Simulation summary

- B0.938Mo0.062P (F-43m), random alloy: HSE06 hybrid DFT theoretical energy band gap 0.90 eV
- CuGaTe1.5S0.5 (I-42d), random alloy: HSE06 hybrid DFT theoretical energy band gap 1.19 eV
- AgIn0.1Al0.9Te2 (I-42d), random alloy: HSE06 hybrid DFT theoretical energy band gap 1.96 eV
- GaN0.967P0.033 (P6_3mc), random alloy: HSE06 hybrid DFT theoretical energy band gap 2.92 eV
- Lu0.625Y0.375VO3 (Pnma), random alloy: HSE06 hybrid DFT theoretical energy band gap 2.45 eV
- Bi5Ru2O12 (C2/m): r2SCAN meta-GGA theoretical energy band gap 0.74 eV
- Ag0.233Cu0.767AlO2 (R-3m), random alloy: HSE06 hybrid DFT theoretical energy band gap 3.24 eV
- Sr3V0.75Ti1.25O7 (I4/mmm), random alloy: HSE06 hybrid DFT theoretical energy band gap 2.45 eV
- Ca4Ti4O11 (P1): r2SCAN meta-GGA theoretical energy band gap 0.00 eV
- Sc5Hf3N8 (R-3m): r2SCAN meta-GGA theoretical energy band gap 0.00 eV
- W0.619Mo0.381S2 (P6_3/mmc), random alloy: HSE06 hybrid DFT theoretical energy band gap 1.54 eV
- CdTe0.886S0.114 (F-43m), random alloy: HSE06 hybrid DFT theoretical energy band gap 1.52 eV